Within r²SCAN+rVV10, C$_{23}$H$_{45}$N$_{3}$O$_{3}$ (P1) is found to have an average QTAIM atomic volume of C of 8.0 Å3, an average QTAIM atomic volume of H of 6.4 Å3, an average QTAIM atomic volume of O of 16.4 Å3 and an average QTAIM atomic volume of N of 13.9 Å3.
Within r²SCAN, PbHgTc2O8 (R-3m) is found to have an avg. Bader charge (Pb) of 1.60 e, an avg. Bader charge (Hg) of 0.14 e, an avg. Bader charge (Tc) of 2.57 e and an avg. Bader charge (O) of -0.86 e.
Within r²SCAN, sillimanite-type LiZn(SO$_{4}$)F is found to have an elastic stiffness constant C$_{11}$ of 122 GPa, an elastic stiffness constant C$_{12}$ of 45.6 GPa, an elastic stiffness constant C$_{13}$ of 66.5 GPa, an elastic stiffness constant C$_{22}$ of 180 GPa, an elastic stiffness constant C$_{23}$ of 82.1 GPa and an elastic stiffness constant C$_{33}$ of 87.8 GPa.
In$_{2}$Sn$_{5}$ (R-3m) was studied in r²SCAN, where its In 5s partial density of states at the Fermi level per eV per In atom equals 0.11, its In 5p partial density of states at the Fermi level per eV per In atom equals 0.35, its Sn 5s partial density of states at the Fermi level per eV per Sn atom equals 0.077 and its Sn 5p partial density of states at the Fermi level per eV per Sn atom equals 0.44.
La$_{2}$Zn$_{5}$Sn (Cmcm) was studied in r²SCAN, where its Im ε$_{inter}$ at ħω = 3 eV equals 14 and its Im ε$_{inter}$ at ħω = 5 eV equals 8.1.
Within r²SCAN, U$_{2}$Co$_{3}$Si (P6$_{3}$/mmc) is found to have an Im ε$_{inter}$ at ħω = 0.5 eV of 55, an Im ε$_{inter}$ at ħω = 0.75 eV of 45, an Im ε$_{inter}$ at ħω = 1 eV of 50, an Im ε$_{inter}$ at ħω = 1.25 eV of 46, an Im ε$_{inter}$ at ħω = 1.5 eV of 42 and an Im ε$_{inter}$ at ħω = 2 eV of 38.
Within r²SCAN+rVV10, La8SiP3Cl4 (R-3m) is found to have a closest La–P contact distance of 2.90 Å, a closest La–Si contact distance of 2.94 Å and a closest La–Cl contact distance of 3.07 Å.
SrYCuTe3 (Pnma, no. 62) was studied in r²SCAN+rVV10 shifted to the HSE06 gap, where its zero-frequency electronic refractive index equals 2.84, its ion-clamped dielectric constant equals 8.08, its refractive index at 589 nm equals 3.27, its long-wavelength refractive-index anisotropy equals 0.063, its double refraction for 589 nm light equals 0.042 and its E$_{onset}$ (direct absorption, α = 1/μm) equals 1.86 eV.